Computed values

At the harmonic transition-state theory on RPBE//rev-vdW-DF2 level, the elementary step acac* + CH₃OH* -> Hacac* + CH₃O* on the Ir(111) surface (Hacac: acetylacetone (enol), acac: acetylacetonate) shows a log10 of the forward rate constant in s⁻¹ (200 °C, per site at unit coverages) of 7.2, a log10 of the forward rate constant in s⁻¹ (300 °C, per site at unit coverages) of 8.2 and a log10 of the forward rate constant in s⁻¹ (400 °C, per site at unit coverages) of 9.0.
At the harmonic transition-state theory on RPBE//rev-vdW-DF2 level, the reaction HCOOH* + O* → HCOO* + OH* on Ru(10-11) shows a log10 of the forward rate constant in s⁻¹ (200 °C, per site at unit coverages) of 13.0, a log10 of the forward rate constant in s⁻¹ (300 °C, per site at unit coverages) of 13.1, a log10 of the forward rate constant in s⁻¹ (400 °C, per site at unit coverages) of 13.1 and a log10 of the backward rate constant in s⁻¹ (300 °C, per site at unit coverages) of 5.7.